Calculated properties

rhombohedral VHfTi2N4 in R3m, no. 160, -1.5% biaxial strain in the (0001) plane
functional: r2SCAN
density of states within about 0.2 eV of the Fermi level: 0.487 states/eV per atom
energy relative to the unstrained cell: 7.802 meV/atom
mean in-plane stress, positive in tension: -8.275 GPa

Ba2Li6In in P-3m1, +3% uniaxial strain along [0001]
functional: HSE06
remark: doubtful: the k-mesh, or the interpolation on it, may be too coarse
density of states within about 0.2 eV of the Fermi level: 0.408 states/eV per atom
energy relative to the unstrained cell: 0.967 meV/atom
uniaxial stress, positive in tension: 0.527 GPa

Mn2Mo2Cr3Ru in Pmmm
functional: LDA
density of states within about 0.2 eV of the Fermi level: 1.074 states/eV per atom
spin polarisation near the Fermi level: 27.28 %
largest spin moment on one atom: 2.514 μB

orthorhombic Ni3Ti2 in Cmcm, no. 63, +2% uniaxial strain along [100]
functional: SG4
density of states within about 0.2 eV of the Fermi level: 0.774 states/eV per atom
energy relative to the unstrained cell: 3.008 meV/atom
uniaxial stress, positive in tension: 4.091 GPa